Calculated properties

According to r2SCAN, Li4Ba4TiB30 (lithium barium titanium boride) (No. 83) has a formation enthalpy of -0.35 eV atom⁻¹. According to r2SCAN, CuV12O30 (copper vanadium oxide) (No. 12) has a formation enthalpy of -2.40 eV atom⁻¹. At the r²SCAN+rVV10 level, ZnBe4Te5 (I-4) shows a formation enthalpy of -0.47 eV atom⁻¹. At the r²SCAN+rVV10 level, ordered CuSe0.2S0.8 (No. 12) shows a formation enthalpy of -0.27 eV atom⁻¹. According to r²SCAN+U, Cr3O5 (chromium oxide) (No. 2) has a formation enthalpy of -2.18 eV atom⁻¹. At the r²SCAN+rVV10 level, AuGeSe3 (No. 2) shows a formation enthalpy of -0.15 eV atom⁻¹. According to r2SCAN, CoMnO3(OH) (No. 31) has a formation enthalpy of -1.55 eV atom⁻¹. At the r2SCAN level, beryllium molybdate (BeMoO4) (No. 82) shows a formation enthalpy of -2.36 eV atom⁻¹. According to r²SCAN+U+rVV10, YCoTiI7 (yttrium cobalt titanium iodide) (No. 2) has a formation enthalpy of -1.01 eV atom⁻¹. At the r2SCAN level, Au2Al3Si5 (gold aluminum silicide) (No. 164) shows a formation enthalpy of -0.16 eV atom⁻¹. According to r²SCAN+U+rVV10, Sn2VO6 (tin vanadium oxide) (No. 60) has a formation enthalpy of -2.11 eV atom⁻¹. At the r²SCAN+U level, Fe9Ti3O16 (iron titanium oxide) (No. 5) shows a formation enthalpy of -2.10 eV atom⁻¹.